DFT results

| compound | symmetry | method | calculated band gap [eV] |
|---|---|---|---|
| BrClHNa | Cm, no. 8 | GW (G0W0 from r²SCAN) | 7.44 |